Calculated properties

| Crystal | System | Functional | Remark | Result |
|---|---|---|---|---|
| free-standing (110) slab of monoclinic (P21/c) HfO₂ with 8 cation layers | with 1 × (3 O replaced by 2 N) on each face per 38 Å² cell | HSE06 on r²SCAN+rVV10 geometries | not checked against measurements; the k-mesh can miss a band edge | E_vac − E_VBM averaged over both surfaces 6.03 eV; electron affinity E_vac − EC (avg. of both sides) 1.56 eV; computed band-gap energy (counting any surface states) 4.5 eV |
| free-standing (-101) slab of monoclinic (P21/c) ZrO₂ with 8 cation layers | with 1 × (O replaced by 2 Cl) on each face per 35 Å² cell | r²SCAN+rVV10 | not checked against measurements; the k-mesh can miss a band edge | E_vac − E_VBM averaged over both surfaces 8.44 eV; electron affinity E_vac − EC (avg. of both sides) 4.72 eV; computed band-gap energy (counting any surface states) 3.7 eV |
| freestanding (110)-oriented tetragonal Hf₀.₅Zr₀.₅O₂ (P42/nmc) thin film with a thickness of 6 cation layers | indexed on a 3.6 × 3.6 × 5.2 Å cell, Hf and Zr in alternate planes, with 1 × (O replaced by 2 F) on each face per 26 Å² cell | one-shot HSE06 on r²SCAN+rVV10 orbitals and geometries | this method missed its lab check; it may have no barrier to the lower form; only metastable; the k-mesh can miss a band edge | ionisation potential from the bulk valence band maximum at the higher-vacuum-level face 9.32 eV; ionisation energy from the bulk band edge (face with the lower vacuum level) 9.26 eV |